{"compound": "hydrogenation of the surface acac ligand to Hacac* by H2O*, leaving OH*, on Ru(10-15)", "system": "Hacac: acetylacetone (enol), acac: acetylacetonate", "method": "harmonic transition-state theory on RPBE//rev-vdW-DF2", "200 °C forward rate constant per site at unit coverages, log10(k/s⁻¹)": 3.8, "300 °C forward rate constant per site at unit coverages, log10(k/s⁻¹)": 5.1, "400 °C forward rate constant per site at unit coverages, log10(k/s⁻¹)": 6.0, "log10 of the reverse rate constant in s⁻¹ at 300 °C, per site at unit coverages": 5.4}
{"compound": "surface reaction Mo(PF2)2(PF3)2_ads → Mo(PF2)(PF3)2_ads + PF2_ads over Mo(110)", "method": "harmonic transition-state theory on optB88-vdW//rev-vdW-DF2", "remark": "the same calculation in rev-vdW-DF2 missed its lab check on barriers; an earlier saddle may be higher", "decadic logarithm of the forward rate coefficient in s⁻¹ at 200 °C": 6.9, "decadic logarithm of the forward rate coefficient in s⁻¹ at 300 °C": 7.9, "decadic logarithm of the forward rate coefficient in s⁻¹ at 400 °C": 8.6, "log10 of the reverse rate constant in s⁻¹ at 300 °C, per site at unit coverages": 8.9}
{"compound": "cyclo[CH2CH2CHCHCH2CHCHCH]* → cyclo[CCH2CH2CHCHCH2CHCH]* + H* on Rh(211)", "method": "harmonic transition-state theory on rev-vdW-DF2", "remark": "this method missed its lab check on barriers", "decadic logarithm of the forward rate coefficient in s⁻¹ at 200 °C": 10.6, "decadic logarithm of the forward rate coefficient in s⁻¹ at 300 °C": 11.0, "decadic logarithm of the forward rate coefficient in s⁻¹ at 400 °C": 11.3, "log10 of the reverse rate constant in s⁻¹ at 300 °C, per site at unit coverages": 7.2}
{"compound": "COH* → CO* + H* on Ir(111)", "method": "harmonic transition-state theory on rev-vdW-DF2", "remark": "this method missed its lab check on barriers", "decadic logarithm of the forward rate coefficient in s⁻¹ at 200 °C": 2.9, "decadic logarithm of the forward rate coefficient in s⁻¹ at 300 °C": 4.6, "decadic logarithm of the forward rate coefficient in s⁻¹ at 400 °C": 5.8, "log10 of the reverse rate constant in s⁻¹ at 300 °C, per site at unit coverages": -2.8}